Formula, Space group, System, Method, Remark, Result
otherwise H-terminated Si(110), -, "reaction SnH3* + H* → SnH2* + H2(g) (elimination from an adsorbed fragment; the group's H leaves with the other site's H) at two bonded surface atoms (Ge-SnH3 and Ge-H), 1.25 nm² supercell", HSE06-D3(BJ)//r²SCAN+rVV10, "its k-points omit Γ, so the gap may be too wide; the path's product lies well above the lowest", "computed E_LUMO − E_HOMO of the thin slab after the step (surface states counted, any volatile product removed) 1.55 eV; vacuum-referenced highest occupied level of the reacted slab once any volatile product has desorbed -5.04 eV; vacuum-referenced LUMO level of the slab after the step and desorption of any gaseous product -3.49 eV"
reaction Si2H6* → 2 SiH3* on Ni/Si-terminated NiSi(010) (axes b < a < c), -, -, harmonic transition-state theory on rev-vdW-DF2, this method missed its lab check on barriers; an adsorbate has partly split, "log10(k1/s⁻¹), forward step, T = 200 °C 8.4; log10(k1/s⁻¹), forward step, T = 300 °C 9.2; log10(k1/s⁻¹), forward step, T = 400 °C 9.8"
"tetragonal-phase SrTiO3(001), SrO-terminated and hydroxylated (3.3 Sr–OH–Sr bridges and 3.3 lattice OH per nm²)", -, "etch step HCl(g) → Cl (on 2 Sr) + H (on 1 OH), with the surface's Sr-O parted (HCl splitting its H-Cl bond, starting over Sr and O), 1.21 nm² surface cell", r²SCAN+rVV10, "not checked against measurements; no saddle was found; the surface is metastable, as it has a lower form", Ea from the initial state of the path 0.00 eV
Ir (iridium), "Fm-3m, no. 225", "Mn-N pair (Mn on Ir's site and interstitial N), 108-site supercell, pair separation 4.22 Å, 1 common host neighbor, N coordinated by 4 Ir", r2SCAN meta-GGA, -, relaxation volume change ΔV_rel on pairing -0.3 Å³; largest displacement among the host lattice atoms 0.28 Å; Bader charge on Mn 0.98 e; shortest manganese-iridium distance 2.54 Å; offset Δr(Mn) from the lattice site 0.06 Å; Bader charge on N -0.85 e